WF6 adsorbate on a clean amorphous HfO2 substrate, associative (non-dissociative) adsorption at 0.84 nm⁻² by RPBE-D3//r2SCAN+rVV10 (remark: not checked against measurements; one small patch, and a learned potential made the glass; at best metastable, as a reacted form is lower in r2SCAN+rVV10; a bond of the surface opens) → E_ad (negative values indicate attraction to the surface) -1.59 eV
MoC (P-6m2), Na in solid solution, element-rich limits at μ_i = μ_i(pure element) or where a vacancy formation energy reaches zero, other compounds neglected by optB86b-vdW on r2SCAN geometries (remark: the same calculation in r2SCAN missed its lab check; this route is in doubt) → Q (V_Mo mechanism, equilibrium, Mo-rich, from the most stable site) 8.41 eV, activation energy for Mo-vacancy-mediated diffusion at equilibrium under C-rich conditions, referenced to the most stable site 7.96 eV
SnSSe/SnSe2 heterobilayer (top/bottom) in AbC/AcB stacking, upper layer Se-Sn-S bottom to top, sites labeled bottom to top, uppercase for anions and lowercase for cations, strained to the same lattice parameter by HSE06-D3(BJ) on r2SCAN+rVV10 geometries (remark: not checked against measurements) → electrostatic potential of the top vacuum region relative to the bottom one -307.7 mV
GeS2 in the amorphous state, reaction S-S + HCl → S-Cl + H-S of one molecule with one S-S bond, at one 2.06 Å bond picked as typical, with the attacked S bonded to 1 S and 1 Ge, and the leaving S to 1 S and 1 Ge at an angle of 95° to the bond, with the molecule beside it, before it reacts by r2SCAN+rVV10 (remark: a learned potential made the glass) → Bader charge on S at the site of attack -0.34 e, Bader charge on the leaving S atom -0.31 e, Bader charge of the chlorine from the molecule -0.34 e, AIM charge on the hydrogen atom being transferred 0.31 e
4H-SiC, Pt substituting for Si, 4H polytype, charge +2, on the Si site with 4 C at 1.89 to 1.90 Å, atom: Pt with 4 C at 2.00 to 2.03 Å, part of the defect by PBEsol ΔSCF on r2SCAN geometries (remark: such values missed their lab check, which had only other elements; less sure, as charge may have moved towards the hole) → Pt 4f BE shift referenced to the Pt_i defect with charge 0 2.11 eV
TiAl3 (I4/mmm), vanadium substituting for Ti, element-rich limits at μ_i = μ_i(pure element) or where a vacancy formation energy reaches zero, other compounds neglected by r²SCAN (remark: not checked against measurements) → dissolution energy of V from bulk V (Ti-rich) 0.48 eV, dissolution energy of V from bulk V (Al-rich) -1.26 eV
amorphous gallium zinc oxide with an atomic Ga:Zn ratio of 2:1, O atom (bonded to 2 Ga and 1 Zn; to 3 Ga and 1 Zn without the defect; 2.61 Å from the defect) at an O vacancy holding one H (charge +1; as H on metal; the missing O was bonded to 2 Ga and 1 Zn; nearest metals Ga at 1.7 Å, Zn at 2.0 Å, Ga at 2.5 Å, Zn at 2.9 Å and Ga at 3.1 Å) by r²SCAN (remark: such values missed their lab check; a learned potential made the glass; includes a lasting rearrangement of the glass) → C_Q (e²qQ/h) of ¹⁷O 5.53 MHz, electric field gradient asymmetry parameter 0.29
bare Ru(0001) surface, one impact of a neutral 75 eV Ar atom, 0° off normal, aimed 0.1 Å from the uppermost Ru, initial line of flight 0.10 Å from top Ru and 1.48 Å from Ru at depth 2.0 Å, T_sub = 0 K, at the time step with the largest force on the projectile by PBEsol on r2SCAN geometries (remark: not checked against measurements; one trajectory, not a mean) → potential energy referenced to the undisturbed surface and a distant projectile 54.17 eV